Compound; Space group; System; Theory; Result
CsAgF3; No. 65; Va_F^0 center (site 1 of 2), 30-atom cell; r2SCAN; average DOS within approximately ±0.4 eV of the Fermi level 0.275 states/eV per atom
SrTaIr; No. 129; Va_Ir^0 center, 24-atom cell; OFR2; average DOS within approximately ±0.4 eV of the Fermi level 0.786 states/eV per atom
Ti2InN; No. 160; -; r2SCAN+SOC; average DOS within approximately ±0.4 eV of the Fermi level 0.504 states/eV per atom
Ti4N; No. 221; Va_Ti^0 center (12-fold site), 35-atom cell; HSE06; average DOS within approximately ±0.4 eV of the Fermi level 0.650 states/eV per atom
WSn3S5Se3; No. 8; As_S center (site 1 of 3), 1 in 10; r2SCAN+SOC; average DOS within approximately ±0.4 eV of the Fermi level 0.270 states/eV per atom
Pt5Ge; No. 12; -; BEEF-vdW; average DOS within approximately ±0.4 eV of the Fermi level 0.777 states/eV per atom
Mg7TiH16; Fm-3m; neutral Ti interstitial, 24-atom cell; r2SCAN; "average DOS within approximately ±0.4 eV of the Fermi level 0.129 states/eV per atom; M_tot per cell 1.272 Bohr magnetons; maximum local spin moment 0.440 Bohr magnetons"
ζ-FeZn13; -; -; BEEF-vdW; average DOS within approximately ±0.4 eV of the Fermi level 0.288 states/eV per atom
Sc2CoAl8; P4/mmm; -; PBEsol; average DOS within approximately ±0.4 eV of the Fermi level 0.331 states/eV per atom
Mg5Zn2In; No. 69; Sn_In center, 1 in 4; PBEsol; average DOS within approximately ±0.4 eV of the Fermi level 0.386 states/eV per atom
Mo2RhNi; No. 47; Va_Rh^0 center, 32-atom cell; HSE06; average DOS within approximately ±0.4 eV of the Fermi level 0.576 states/eV per atom
CaC2-type YC2; -; Gd_Y center, 1 in 8; HSE06; "average DOS within approximately ±0.4 eV of the Fermi level 0.221 states/eV per atom; spin polarization ratio near the Fermi energy -0.07 %; M_tot per cell 7.065 Bohr magnetons; maximum local spin moment 7.007 Bohr magnetons"